First-principles data

formula; symmetry; case; theory; remark; result
Si2N2O; Cmc21; Sb on Si's site, net spin 1 μB at charge -2 and 0 μB at charge -3, in a metastable form at charge -2; HISS; "one charge is never the lowest (negative U); the same atoms are lower as another defect; such values missed their lab check"; "vertical PL energy, conduction band electron captured by the defect at q = -2 0.23 eV; vertical photoionization energy for electron emission from charge state -3 3.00 eV; vertical emission energy for recombination of a valence band hole with the defect in charge state -3 4.43 eV; vertical photoionisation energy for hole release from charge state -2 7.20 eV"
hexagonal germanium(IV) oxide; -; Ge-site Mg, net spin 1 μB at charge -1 and 0 μB at charge -2; HISS; such values missed their lab check; "vertical PL energy, conduction band electron captured by the defect at q = -1 1.82 eV; vertical photoionization energy for electron emission from charge state -2 4.63 eV; vertical emission energy for recombination of a valence band hole with the defect in charge state -2 2.28 eV; vertical photoionisation energy for hole release from charge state -1 5.10 eV"
cubic gallium monoarsenide; -; As vacancy defect adjacent to a Ga antisite on the As site, net spin 0 μB at charge +1 and 1 μB at charge 0, in a metastable form at charge 0; DFT-HSE06; such energies were too low in their lab check; "vertical PL energy, conduction band electron captured by the defect at q = +1 0.14 eV; vertical photoionization energy for electron emission from charge state 0 1.19 eV; vertical emission energy for recombination of a valence band hole with the defect in charge state 0 0.16 eV; vertical photoionisation energy for hole release from charge state +1 1.21 eV"
B1 magnesium monoxide; -; O-site N, net spin 1 μB at charge 0 and 0 μB at charge -1; DFT-HSE06; such energies were too low in their lab check; "vertical PL energy, conduction band electron captured by the defect at q = 0 2.80 eV; vertical photoionization energy for electron emission from charge state -1 5.37 eV; vertical emission energy for recombination of a valence band hole with the defect in charge state -1 1.17 eV; vertical photoionisation energy for hole release from charge state 0 3.74 eV"
monoclinic HfO2; P21/c; vacancy of O next to interstitial H, on the O site with 3 Hf neighbours at a mean 2.08 Å, net spin 0 μB at charge +3 and 1 μB at charge +2; DFT-r2SCAN; "one charge is never the lowest (negative U); the pair isn't bound at some charges; such energies were too low in their lab check"; "vertical PL energy, conduction band electron captured by the defect at q = +3 0.67 eV; vertical photoionization energy for electron emission from charge state +2 3.05 eV"
β-Ga2O3; C2/m; C on O's site next to a vacancy of O, on the O site with 3 Ga neighbours at a mean 1.91 Å and the O site with 4 Ga neighbours at a mean 2.01 Å, net spin 1 μB at charge -1 and 0 μB at charge -2, in a metastable form at charge -2; DD-r2SCAN; "one charge is never the lowest (negative U); the host also self-traps holes; such values missed their lab check"; vertical emission energy for recombination of a valence band hole with the defect in charge state -2 3.58 eV
zinc-blende indium monophosphide; F-43m; In-site Pt, net spin 3 μB at charge 0 and 2 μB at charge -1; DFT-r2SCAN; "the spin is unsure; such energies were too low in their lab check"; "vertical PL energy, conduction band electron captured by the defect at q = 0 0.23 eV; vertical photoionization energy for electron emission from charge state -1 0.55 eV; vertical emission energy for recombination of a valence band hole with the defect in charge state -1 0.48 eV; vertical photoionisation energy for hole release from charge state 0 0.80 eV"
wurtzite aluminium nitride; P6_3mc; Al-site Au, net spin 2 μB at charge 0 and 1 μB at charge -1; DD-r2SCAN; such values missed their lab check; "vertical PL energy, conduction band electron captured by the defect at q = 0 3.58 eV; vertical photoionization energy for electron emission from charge state -1 4.72 eV; vertical emission energy for recombination of a valence band hole with the defect in charge state -1 1.93 eV; vertical photoionisation energy for hole release from charge state 0 3.07 eV"
alpha-aluminum(III) oxide; R-3c; Al-site Re, net spin 2 μB at charge +2 and 3 μB at charge +1; DFT-HSE06; such energies were too low in their lab check; "vertical PL energy, conduction band electron captured by the defect at q = +2 4.95 eV; vertical photoionization energy for electron emission from charge state +1 7.23 eV; vertical emission energy for recombination of a valence band hole with the defect in charge state +1 0.88 eV; vertical photoionisation energy for hole release from charge state +2 3.17 eV"
cubic cadmium(II) telluride; -; Cd-site Ru, net spin 4 μB at charge 0 and 3 μB at charge -1; DFT-r2SCAN; such energies were too low in their lab check; "vertical PL energy, conduction band electron captured by the defect at q = 0 0.14 eV; vertical photoionization energy for electron emission from charge state -1 0.39 eV; vertical emission energy for recombination of a valence band hole with the defect in charge state -1 0.78 eV; vertical photoionisation energy for hole release from charge state 0 1.03 eV"
HfZrO4 (hafnium zirconate); Pc; O vacancy defect adjacent to Zr-site Y, on the O site with 1 Hf + 2 Zr neighbours at a mean 2.11 Å, net spin 0 μB at charge +1 and 1 μB at charge 0; DD-r2SCAN; "the host also self-traps holes; such values missed their lab check"; "vertical emission energy for recombination of a valence band hole with the defect in charge state 0 3.02 eV; vertical photoionisation energy for hole release from charge state +1 5.43 eV"
anatase (titanium(IV) oxide); -; Ti-site Y, net spin 2 μB at charge +1 and 1 μB at charge 0; DD-r2SCAN; "the same atoms are lower as another defect; such values missed their lab check"; vertical PL energy, conduction band electron captured by the defect at q = +1 1.31 eV
quartz (silicon(IV) oxide); P3_221; Si-site P adjacent to Si-site Mg, net spin 1 μB at charge +2 and 0 μB at charge +1; DFT-HSE06; "it has rearranged away from the named sites; such energies were too low in their lab check"; "vertical PL energy, conduction band electron captured by the defect at q = +2 5.52 eV; vertical photoionisation energy for hole release from charge state +2 2.30 eV"
cubic diamond (carbon); -; B-vacancy complex, net spin 1 μB at charge 0 and 2 μB at charge -1; DD-r2SCAN; such values missed their lab check; "vertical PL energy, conduction band electron captured by the defect at q = 0 3.51 eV; vertical photoionization energy for electron emission from charge state -1 3.86 eV; vertical emission energy for recombination of a valence band hole with the defect in charge state -1 1.73 eV; vertical photoionisation energy for hole release from charge state 0 2.07 eV"
tetragonal SrTiO3; I4/mcm; vacancy of Ti, net spin 0 μB at charge 0 and 1 μB at charge -1, in a metastable form at charge 0; DD-r2SCAN; "a lower electronic state was found; one charge is never the lowest (negative U); one charge would lose its carrier to a band; depends on the cell's size; may include a distortion of the host itself; such values missed their lab check"; "vertical PL energy, conduction band electron captured by the defect at q = 0 2.65 eV; vertical photoionisation energy for hole release from charge state 0 1.10 eV"
zircon-type hafnium(IV) silicate; -; Hf-site Fe, net spin 7 μB at charge +1 and 6 μB at charge 0, in a metastable form at charge +1; HISS; "the spin is unsure; such values missed their lab check"; "vertical PL energy, conduction band electron captured by the defect at q = +1 5.87 eV; vertical photoionisation energy for hole release from charge state +1 2.34 eV"
wurtzite BeO; P63mc; vacancy of Be, net spin 1 μB at charge -1 and 0 μB at charge -2; DD-r2SCAN; such values missed their lab check; "vertical PL energy, conduction band electron captured by the defect at q = -1 6.59 eV; vertical photoionization energy for electron emission from charge state -2 9.53 eV; vertical emission energy for recombination of a valence band hole with the defect in charge state -2 2.19 eV; vertical photoionisation energy for hole release from charge state -1 5.13 eV"
InGaZnO4; P2/m; Al on Zn's site next to a vacancy of Ga, with its cations ordered, net spin 1 μB at charge +1 and 0 μB at charge 0; DD-r2SCAN; "one charge is never the lowest (negative U); such values missed their lab check"; "vertical PL energy, conduction band electron captured by the defect at q = +1 0.26 eV; vertical photoionization energy for electron emission from charge state 0 3.37 eV; vertical emission energy for recombination of a valence band hole with the defect in charge state 0 0.72 eV; vertical photoionisation energy for hole release from charge state +1 3.82 eV"
monoclinic zirconium(IV) oxide; P2_1/c; Zr-site Ni, net spin 2 μB at charge 0 and 1 μB at charge -1; DD-r2SCAN; "the same atoms are lower as another defect; such values missed their lab check"; vertical PL energy, conduction band electron captured by the defect at q = 0 3.12 eV
hexagonal La2O3; P-3m1; N on O's site, net spin 1 μB at charge +6 and 0 μB at charge +5, in a metastable form at charge +5; DFT-r2SCAN; "it has rearranged away from the named sites; one charge is never the lowest (negative U); an unsure charge correction; one charge would lose its carrier to a band; such energies were too low in their lab check"; vertical PL energy, conduction band electron captured by the defect at q = +6 2.88 eV
4H-SiC; P63mc; interstitial Ru, net spin 0 μB at charge +2 and 1 μB at charge +1; DFT-HSE06; such energies were too low in their lab check; "vertical PL energy, conduction band electron captured by the defect at q = +2 0.76 eV; vertical photoionization energy for electron emission from charge state +1 1.46 eV; vertical emission energy for recombination of a valence band hole with the defect in charge state +1 1.68 eV; vertical photoionisation energy for hole release from charge state +2 2.38 eV"
wurtzite gallium mononitride; P6_3mc; Ga-site Mn adjacent to Ga-site Ca, net spin 3 μB at charge 0 and 4 μB at charge -1; HISS; such values missed their lab check; "vertical PL energy, conduction band electron captured by the defect at q = 0 1.93 eV; vertical photoionization energy for electron emission from charge state -1 3.36 eV; vertical emission energy for recombination of a valence band hole with the defect in charge state -1 0.70 eV; vertical photoionisation energy for hole release from charge state 0 2.12 eV"
beta-trisilicon tetranitride; -; Si-site C adjacent to Si-site Al, net spin 2 μB at charge +1 and 1 μB at charge 0; HISS; "the same atoms are lower as another defect; a lower electronic state was found; such values missed their lab check"; "vertical PL energy, conduction band electron captured by the defect at q = +1 5.13 eV; vertical photoionisation energy for hole release from charge state +1 1.50 eV"
bixbyite In2O3; Ia-3; Zn on In's site next to a vacancy of In, on the In site with 6 O neighbours at a mean 2.18 Å and the In site with 6 O neighbours at a mean 2.19 Å, net spin 3 μB at charge +1 and 2 μB at charge 0; HISS; "the same atoms are lower as another defect; the spin is unsure; the host also self-traps holes; such values missed their lab check"; "vertical emission energy for recombination of a valence band hole with the defect in charge state 0 0.11 eV; vertical photoionisation energy for hole release from charge state +1 2.55 eV"
wurtzite zinc monoxide; -; Zn vacancy defect adjacent to O-site F, net spin 1 μB at charge 0 and 0 μB at charge -1; DD-r2SCAN; such values missed their lab check; "vertical PL energy, conduction band electron captured by the defect at q = 0 1.10 eV; vertical photoionization energy for electron emission from charge state -1 2.82 eV; vertical emission energy for recombination of a valence band hole with the defect in charge state -1 0.53 eV; vertical photoionisation energy for hole release from charge state 0 2.25 eV"
C-type yttrium sesquioxide; -; Y-site Si, on the Y site with 6 O neighbours at a mean 2.28 Å, net spin 1 μB at charge 0 and 0 μB at charge -1, in a metastable form at charge -1; DD-r2SCAN; "one charge is never the lowest (negative U); a lower electronic state was found; the host also self-traps holes; such values missed their lab check"; vertical emission energy for recombination of a valence band hole with the defect in charge state -1 5.47 eV
zircon-type ZrSiO4; -; O-site N, net spin 0 μB at charge +1 and 1 μB at charge 0; DFT-HSE06; "one charge is never the lowest (negative U); the same atoms are lower as another defect; a lower electronic state was found; such energies were too low in their lab check"; "vertical PL energy, conduction band electron captured by the defect at q = +1 0.40 eV; vertical photoionisation energy for hole release from charge state +1 6.06 eV"
diamond cubic elemental silicon; Fd-3m; vanadium at an interstitial site adjacent to Au at a substitutional site, net spin 2 μB at charge 0 and 3 μB at charge -1; DD-r2SCAN; such values missed their lab check; "vertical PL energy, conduction band electron captured by the defect at q = 0 0.32 eV; vertical photoionization energy for electron emission from charge state -1 0.49 eV; vertical emission energy for recombination of a valence band hole with the defect in charge state -1 0.66 eV; vertical photoionisation energy for hole release from charge state 0 0.82 eV"
zinc-blende SiGe; -; Si vacancy defect adjacent to Ge-site P, an ordered alloy, net spin 1 μB at charge 0 and 2 μB at charge -1; DFT-r2SCAN; "the spin is unsure; such energies were too low in their lab check"; "vertical PL energy, conduction band electron captured by the defect at q = 0 0.38 eV; vertical photoionization energy for electron emission from charge state -1 0.56 eV; vertical emission energy for recombination of a valence band hole with the defect in charge state -1 0.22 eV; vertical photoionisation energy for hole release from charge state 0 0.39 eV"